Computed values

Crystal & Case & Functional & Remark & Solute binding energy relative to a substitutional site in bulk TiSi$_{2}$, negative if bound [eV] \\
\hline
TiSi$_{2}$ (Strukturbericht C54), (011) twin boundary, Si on Ti site & substituting on the most open Ti site, one antisite atom per 1.13 nm², with a the shortest axis and c the longest & r²SCAN & not checked against measurements & -0.84 \\
carbon substituted for silicon at the coherent interface between C54-phase TiSi$_{2}$(001) and oxygen-terminated alpha-quartz SiO$_{2}$(0001) & substituting for Si 1.3 Å from the interface plane, one solute atom per 0.59 nm², matched at 1:1 surface cells, rotated by 0.1°, SiO2 strained by -2.9% and -3.4%, with a the shortest axis and c the longest & r²SCAN & not checked against measurements; an idealized interface, with no sites tried inside the SiO2; the solute relaxes over 1 Å off that site & -2.70 \\